According to r2SCAN, an unsupported (001) film with a thickness of 1.11 nm, made of NiSi (nickel silicide) (No. 62) (16 atomic layers thick, terminated on each side by Si 0.59 Å above the next Ni plane before relaxation, ordered top-side F adsorption at 5.9×10¹⁴ atoms/cm², [010] transport at 300 K, resolved by projection onto atom-centered spheres) has a share of the ballistic conductance (layer 6 from the top, Ni) of 9.1 %, a share of the ballistic conductance (layer 7 from the top, Ni) of 9.0 %, a share of the ballistic conductance (layer 8 from the top, Si) of 2.3 %, a share of the ballistic conductance (layer 9 from the top, Si) of 2.1 %, a share of the ballistic conductance (layer 10 from the top, Ni) of 9.3 % and a share of the ballistic conductance (layer 11 from the top, Ni) of 9.4 %.
According to r2SCAN, an unsupported (0001) film with a thickness of 2 nm, made of intermetallic Cu₂Al₃ (No. 164) (atomic layers: 20, termination: Al on Cu (both surfaces), as-cut outer layer spacing: 0.95 Å, temperature: 300 K, current direction: [112̄0], projection: atomic spheres) (remark: magnetic here, unlike the bulk, perhaps spuriously; another spin state competes) has a share of the ballistic conductance (layer 7 from the top, Cu) of 7.2 %, a share of the ballistic conductance (layer 8 from the top, Al) of 2.1 %, a share of the ballistic conductance (layer 9 from the top, Cu) of 6.8 % and a share of the ballistic conductance (layer 10 from the top, Al) of 2.7 %.
According to r2SCAN, an unsupported (111) film with a thickness of 1.24 nm, made of TiSi₂ (titanium silicide) (No. 70) (shortest axis a, longest axis c, slab of 20 atomic planes terminated by Si on both sides, cut 0.28 Å above the next Si plane, top face carrying an ordered H layer at 4.4 atoms nm⁻², at 300 K with current in the [11̄0] direction, resolved by projection onto atom-centred spheres) has a share of the ballistic conductance (on the adsorbed H) of 0.2 %, a share of the ballistic conductance (layer 1 from the top, Si) of 1.7 %, a share of the ballistic conductance (layer 2 from the top, Si) of 1.4 %, a share of the ballistic conductance (layer 3 from the top, Si) of 1.9 %, a share of the ballistic conductance (layer 4 from the top, Ti) of 11.3 % and a share of the ballistic conductance (layer 5 from the top, Ti) of 11.6 %.
At the r2SCAN level, an unsupported (111) film with a thickness of 1.18 nm, made of Mo (No. 229) (13-atomic-layer slab, ordered Cl adsorption on the top side at 5.8 × 10¹⁴ atoms/cm², conduction along [101̄] at 300 K, site-projected within atomic spheres) shows a share of the ballistic conductance (layer 12 from the top) of 5.2 % and a share of the ballistic conductance (layer 13 from the top) of 13.7 %.
At the r2SCAN level, an unsupported (100) film with a thickness of 2.93 nm, made of HfN (hafnium nitride) (No. 225) (13-layer slab at 300 K, current in the [011] direction, from site projections within atomic spheres) shows a share of the ballistic conductance (layer 1 from the top, Hf/N) of 7.1 %, a share of the ballistic conductance (layer 2 from the top, Hf/N) of 8.7 %, a share of the ballistic conductance (layer 3 from the top, Hf/N) of 7.2 %, a share of the ballistic conductance (layer 4 from the top, Hf/N) of 7.8 %, a share of the ballistic conductance (layer 5 from the top, Hf/N) of 7.7 % and a share of the ballistic conductance (layer 6 from the top, Hf/N) of 7.4 %.
At the r2SCAN level, a free-standing 3.04 nm thick (112) film of TaP (I41md) (28 atomic layers, unlike faces with the top one Ta-terminated, 300 K, current along [1-10], by projection on atomic spheres) (remark: magnetic here, unlike the bulk, perhaps spuriously; functionals differ widely on its moments) shows a share of the ballistic conductance (layer 25 from the top, Ta) of 6.2 %, a share of the ballistic conductance (layer 26 from the top, P) of 0.8 %, a share of the ballistic conductance (layer 27 from the top, Ta) of 21.2 % and a share of the ballistic conductance (layer 28 from the top, P) of 1.9 %.
At the r2SCAN level, an isolated [110] wire in vacuum, 0.77 nm in diameter, of intermetallic Ru₂Al₃ (No. 139) (periodic Al₉Ru₆ cell of 15 atoms, current parallel to the wire at 300 K, weighted by atomic-sphere projections) shows a share of the ballistic conductance (on the undercoordinated atoms) of 99.0 %.
At the r2SCAN level, a free-standing 1.68 nm thick (100) film of PdSi (Pnma) (24 atomic layers, both faces Si-terminated and cut 0.97 Å above the next Pd layer, 300 K, current along [010], by projection on atomic spheres) shows a share of the ballistic conductance (layer 1 from the top, Si) of 3.3 %, a share of the ballistic conductance (layer 2 from the top, Pd) of 7.9 %, a share of the ballistic conductance (layer 3 from the top, Pd) of 6.9 %, a share of the ballistic conductance (layer 4 from the top, Si) of 2.2 %, a share of the ballistic conductance (layer 5 from the top, Si) of 2.5 % and a share of the ballistic conductance (layer 6 from the top, Pd) of 5.2 %.
According to r2SCAN, a free-standing 1.09 nm thick (111) film of Nb3Al (Pm-3n) (15 atomic layers, both faces Al-terminated, 300 K, current along [10-1], by projection on atomic spheres) has a share of the ballistic conductance (layer 1 from the top, Al) of 0.6 %, a share of the ballistic conductance (layer 2 from the top, Nb) of 15.2 %, a share of the ballistic conductance (layer 3 from the top, Al) of 0.4 %, a share of the ballistic conductance (layer 4 from the top, Nb) of 12.6 %, a share of the ballistic conductance (layer 5 from the top, Al) of 0.2 % and a share of the ballistic conductance (layer 6 from the top, Nb) of 13.5 %.
At the r2SCAN level, an isolated [21̄1̄0] wire in vacuum, 0.97 nm in diameter, of Re (No. 194) (14 atoms per unit cell, T = 300 K, transport along the wire axis, projected onto atomic spheres) shows a share of the ballistic conductance (on the undercoordinated atoms) of 83.0 %.
According to r2SCAN, a free-standing 3.12 nm thick (111) film of AuAl2 (Fm-3m) (27 atomic layers, both faces Al-terminated and cut 0.87 Å above the next Au layer, 300 K, current along [10-1], by projection on atomic spheres) has a share of the ballistic conductance (layer 1 from the top, Al) of 3.2 %, a share of the ballistic conductance (layer 2 from the top, Au) of 7.7 %, a share of the ballistic conductance (layer 3 from the top, Al) of 2.3 %, a share of the ballistic conductance (layer 4 from the top, Al) of 2.1 %, a share of the ballistic conductance (layer 5 from the top, Au) of 7.2 % and a share of the ballistic conductance (layer 6 from the top, Al) of 1.9 %.
According to r2SCAN, a free-standing 1.1 nm thick (100) film of CuAl2 (I4/mcm) (11 atomic layers, both faces Al-terminated and cut 1.09 Å above the next Al layer, with 3.5 F atoms/nm² adsorbed in an ordered layer on the top face, 300 K, current along [001], by projection on atomic spheres) (remark: partly reconstructed from the ideal cut) has a share of the ballistic conductance (layer 6 from the top, Cu) of 15.5 %, a share of the ballistic conductance (layer 7 from the top, Al) of 6.1 %, a share of the ballistic conductance (layer 8 from the top, Al) of 6.2 %, a share of the ballistic conductance (layer 9 from the top, Cu) of 17.1 %, a share of the ballistic conductance (layer 10 from the top, Al) of 7.5 % and a share of the ballistic conductance (layer 11 from the top, Al) of 7.1 %.
At the r2SCAN level, an unsupported (112) film with a thickness of 0.81 nm, made of Pt₂Si (platinum silicide) (No. 139) (4-layer slab at 300 K, current in the [111̄] direction, from site projections within atomic spheres) shows a share of the ballistic conductance (layer 1 from the top, Pt/Si) of 28.3 % and a share of the ballistic conductance (layer 2 from the top, Pt/Si) of 21.7 %.
At the r2SCAN level, a free-standing 1.19 nm thick (101) film of MoSi2 (I4/mmm) (12 atomic layers, both faces Si-terminated and cut 0.99 Å above the next Mo layer, with 7.4 N atoms/nm² adsorbed in an ordered layer on the top face, 300 K, current along [010], by projection on atomic spheres) (remark: partly reconstructed from the ideal cut) shows a share of the ballistic conductance (layer 6 from the top, Si) of 1.2 %, a share of the ballistic conductance (layer 7 from the top, Si) of 0.7 %, a share of the ballistic conductance (layer 8 from the top, Mo) of 14.0 %, a share of the ballistic conductance (layer 9 from the top, Si) of 1.4 %, a share of the ballistic conductance (layer 10 from the top, Si) of 1.6 % and a share of the ballistic conductance (layer 11 from the top, Mo) of 31.7 %.
At the r2SCAN level, an isolated [100] wire in vacuum, 1.32 nm in diameter, of intermetallic ScAl (No. 221) (periodic Al₁₂Sc₁₂ cell of 24 atoms, current parallel to the wire at 300 K, weighted by atomic-sphere projections) (remark: magnetic here, unlike the bulk, perhaps spuriously) shows a share of the ballistic conductance (on the undercoordinated atoms) of 73.0 %.
According to r2SCAN, an isolated [100] wire in vacuum, 1.02 nm in diameter, of intermetallic Al₃Ti (No. 139) (Strukturbericht D0_22, repeat of 20 atoms (Al₁₅Ti₅), at 300 K, conduction parallel to the wire, partitioned within atomic spheres) (remark: magnetic here, unlike the bulk, perhaps spuriously; functionals differ widely on its moments; a lower magnetic state may have been missed) has a share of the ballistic conductance (on the undercoordinated atoms) of 80.0 %.